Simulation summary

HSE06 run on Bi3PoCl7 in P3m1 finished: computed lowest direct bandgap = 3.26 eV, computed Eg^SOC = 1.49 eV, computed smallest direct gap including spin–orbit coupling (SOC) = 1.86 eV
HSE06 run on Rb2Na3Br5 in C2/m finished: computed lowest direct bandgap = 5.23 eV, computed Eg^SOC = 5.12 eV, computed smallest direct gap including spin–orbit coupling (SOC) = 5.12 eV
r2SCAN+rVV10 run on CsK2TlBr6 in R3 finished: computed lowest direct bandgap = 2.32 eV, computed Eg^SOC = 2.13 eV
r2SCAN+rVV10 run on C10H11N3O2 in P-1 finished: computed lowest direct bandgap = 1.87 eV
GW (G0W0@r2SCAN) run on Lu2Ge2O7 in P41212 finished: computed lowest direct bandgap = 6.52 eV, spectral weight of the quasiparticle peak at the VBM = 0.78, quasiparticle weight at the conduction band minimum = 0.84, computed Eg^SOC = 6.39 eV, computed smallest direct gap including spin–orbit coupling (SOC) = 6.39 eV
HSE06 run on KPdH2Cl8 in P-1 finished: computed lowest direct bandgap = 1.82 eV
HSE06 run on PbYbF7 in P21 finished: computed lowest direct bandgap = 4.97 eV
HSE06 run on Li2PbSnCl6 in R3 finished: computed lowest direct bandgap = 4.53 eV, computed Eg^SOC = 3.85 eV, computed smallest direct gap including spin–orbit coupling (SOC) = 3.98 eV
HSE06 run on NaCa2InCl8 in P2/m finished: computed lowest direct bandgap = 4.84 eV, computed Eg^SOC = 4.77 eV
HSE06 run on Fr3CrF6 in Fm-3m finished: computed lowest direct bandgap = 5.60 eV, computed Eg^SOC = 5.58 eV
HSE06 run on Rb4Na2BiSb in P-6m2 finished: computed lowest direct bandgap = 0.58 eV, computed Eg^SOC = 0.10 eV, computed smallest direct gap including spin–orbit coupling (SOC) = 0.10 eV
r2SCAN+rVV10 run on C16H12Br2CuN2O2 in P-1 finished: computed lowest direct bandgap = 1.74 eV